Simulation summary

Within LDA, wurtzite-structure ZnO containing 4.17 at.% sodium and 4.17 at.% yttrium relative to total cations (fully relaxed, one Zn<sub>44</sub>Na<sub>2</sub>Y<sub>2</sub>O<sub>48</sub> SQS, lowest unconstrained polarization switching pathway found for 48 f.u.) (remark: not checked against measurements) is found to have a barrier height for polarization switching of 59.5 meV per formula unit. Sc- and P-codoped o-Hf<sub>0.5</sub>Zr<sub>0.5</sub>O<sub>2</sub> (Pca2₁), Sc at 6.25% and P at 6.25% of the cation sublattice (fully relaxed, single Hf<sub>14</sub>Zr<sub>14</sub>Sc<sub>2</sub>P<sub>2</sub>O<sub>64</sub> SQS) was studied in r²SCAN+rVV10 (remark: not checked against measurements), where its lattice parameter a equals 5.251 Å, its b-axis lattice parameter equals 5.007 Å and its cell length c equals 5.073 Å. Within HSE06 ΔSCF on r²SCAN+rVV10 geometries, a surface Hf atom (bonded to 5 O, and to S of the adsorbate; 1.7 Å below the adsorbate-free surface's top heavy atom) beside reacted H2S (split into SH (on Hf) and H (on O)) on clean amorphous HfO<sub>2</sub> (coverage = 0.84/nm2) (remark: its lab check passed, but had no case like this; one small patch, and a learned potential made the glass; other products may be lower; less sure for a transition metal in a compound) is found to have a hafnium 4f7/2 core-electron binding energy shift (ΔCEBE) from the same level in the substrate of 0.00 eV. adsorbed IrCl₃ on Ir(111) with preadsorbed O at 9.7 atoms/nm² (supercell area of 1.03 nm²) was studied in rev-vdW-DF2 (remark: the layer rearranges into a higher form than its reference, and a lower one may exist; the search may have missed a lower arrangement of the layer), where its net Bader charge of the adsorbate equals -0.24 e, its work function shift upon adsorption equals 0.20 eV and its highest harmonic vibrational frequency of the adsorbate equals 362 1/cm. An O atom (bonded to 2 In and 1 Ga at 1.84 to 2.18 Å) in amorphous oxide with a metal composition of In:Ga:Zn = 2:3:1 (pristine, quenched model 8) was studied in LAK on r²SCAN geometries (remark: such values missed their lab check; a learned potential made the glass), where its ¹⁷O quadrupole coupling C_Q (eQV_zz/h) equals 4.52 MHz. Within r2SCAN, an O atom (bonded to 3 In and 1 Zn; 2.90 Å from the defect) at an O vacancy (charge 0; the missing O was bonded to 3 In; nearest metals In at 1.9 Å, In at 2.0 Å, In at 2.5 Å, Zn at 3.0 Å and Zn at 3.1 Å) in amorphous indium zinc oxide with an atomic In:Zn ratio of 2:1 (remark: not checked against measurements; a learned potential made the glass; with the core hole its sign may differ) is found to have an initial-state O 1s core-level binding energy shift relative to the O average in the defect-free film of 0.71 eV and an initial-state ΔBE(O 1s) vs. the same atom without the defect of 0.10 eV. Within r²SCAN+rVV10, a shorted capacitor of polar (Pca21) HfO2 (001) between Mo(110) electrodes (8 cation planes thick, bcc Mo strained to fit the film, abrupt single-domain model, polarization counted from cubic fluorite, with 1/2 O removed for each outermost cation at its top interface, polarized toward the top interface, planes counted from the interface that the polarization points away from) (remark: not checked against measurements) is found to have a local cation–anion polar displacement normal to the interface at cation plane 2 of 0.24 Å, a local cation–anion polar displacement normal to the interface at cation plane 3 of 0.26 Å, a local cation–anion polar displacement normal to the interface at cation plane 4 of 0.26 Å, a local cation–anion polar displacement normal to the interface at cation plane 5 of 0.26 Å, a local cation–anion polar displacement normal to the interface at cation plane 6 of 0.26 Å and a local cation–anion polar displacement normal to the interface at cation plane 7 of 0.25 Å. Within PBEsol (partly with r²SCAN force constants) + T-matrix, boron on the indium site in InAs (charge-neutral) (remark: not checked against measurements; the host's gap nearly or wholly closes in this functional) is found to have a first (lowest) phonon-scattering resonance frequency, from phase shifts, whether sharp or broad of 2.5 THz.